Calculated properties

MgZn2-type KAu2, r2SCAN-optimized geometry by HSE06 + Boltzmann transport with a constant relaxation time (remark: the same calculation in r2SCAN missed its lab check on Hall coefficients for a constant mean free path) -> ordinary weak-field Hall coefficient at 295 K (negative if electron-like) (field along a) -1.18 ×10⁻¹⁰ m³/C, ordinary weak-field Hall coefficient at 295 K (negative if electron-like) (field along c) -3.97 ×10⁻¹⁰ m³/C, ordinary weak-field Hall coefficient at 295 K (negative if electron-like) (averaged over directions) -2.11 ×10⁻¹⁰ m³/C
OH-terminated amorphous Al2O3 (7.2 OH nm⁻²), bis(cyclopentadienyl)dihydridomolybdenum adsorbed on a full inhibitor layer of acetylacetone (enol) (bound by Hacac + OH* → C5H7O2* + H2O; 3.6 per nm²), less one molecule per cell,, surface cell area 1.11 nm² by transition-state theory on HSE06-D3(BJ)//r²SCAN+rVV10 (remark: not checked against measurements; one patch of a glass that a learned potential made; the slab has a lower form; with estimated vibrations) -> Arrhenius activation energy of molecular desorption (250 °C) 0.59 eV, log10 of the rate constant of molecular desorption in s⁻¹ (150 °C) 10.0, log10 of the rate constant of molecular desorption in s⁻¹ (250 °C) 11.3, log10 of the rate constant of molecular desorption in s⁻¹ (350 °C) 12.2